First-principles data

With PBEsol+D3(BJ), we obtain for a neutral Au-on-Sb antisite in barium gold antimonide Ba₂AuSb (space group Fm3̄m) (periodic cell with 32 atoms) (remark: doubtful) a net spin magnetization integrated over the cell of 2 Bohr magnetons.
With PBEsol+DMFT, we obtain for V₄Nb₂MoWTe₁₆ (space group Amm2) a largest lasting magnetic moment of any d shell in the paramagnetic regime of 0.913 Bohr magnetons, a largest instantaneous d-shell magnetic moment of 2.072 Bohr magnetons and a quasiparticle mass enhancement of 1.770.
With PBEsol, we obtain for a neutral Ge-on-Si antisite (site 2 of 4) in SnSiGe₂ (space group Cm) (32-atom cell, chemical potentials of the pure elements) a formation energy E_f of -0.05 eV.
Calculations on the barium zirconium manganese oxide Ba₂ZrMnO₆ (space group Fm3̄m) with MACE-MPA-0 (machine-learned potential) (remark: not the ground state) yield a bulk modulus B_0 of 132 GPa.
With r2SCAN, we obtain for a neutral Ni-on-Co antisite in molybdenum cobalt nickel silicide MoCoNi₂Si₅ (space group I4̄m2) (periodic cell with 45 atoms) an average outward movement of the atoms coordinating the defect site of 0.026 Å and a maximum host-atom displacement of 0.031 Å.
Calculations on a neutral missing Se atom (site 4 of 4) in cesium chromium selenide CsCr₅Se₈ (space group C2/m) (periodic cell with 28 atoms) with HSE06 yield a calculated maximum gap around the Fermi energy of 0.366 eV, a calculated HOMO-LUMO energy gap ΔE_HL of 0.366 eV, a net spin magnetization integrated over the cell of 32 Bohr magnetons and a largest single-site spin moment (m_max) of 3.654 Bohr magnetons.
Calculations on a neutral missing In atom (site 1 of 7) in In₇NAs₆ (space group R3m) (periodic cell with 42 atoms) with r2SCAN (remark: doubtful: the result may have an error that comes from the set-up or the analysis) yield an average outward movement of the atoms coordinating the defect site of 0.142 Å.
Calculations on Pt replacing Ni in nickel aluminum sulfide NiAlS₂ (space group I4̄2d) (dopant: Pt, 25%) with r2SCAN (remark: doubtful: the cells may differ in a second way, such as a distortion that only some of them made, so their differences needn't come from the stated change) yield a DOS near E_F (about ±0.4 eV) of 0.238 states/eV per atom, a spin polarisation near the Fermi level of -79.40 % and a largest single-site spin moment (m_max) of 1.065 Bohr magnetons.